First-principles data

Within HSE, lithium zinc silicate (Li2ZnSiO4) (space group Pmn21, No. 31) is found to have a mean atomic volume of 10.1 A^3/atom.